Q: What does HSE12s give for InScN2 [P-6m2] (remark: doubtful: it includes the strain energy of another functional's geometry)?
A: The energy relative to the P-3m1 order with 50% unlike pairs is 20.41 meV/atom.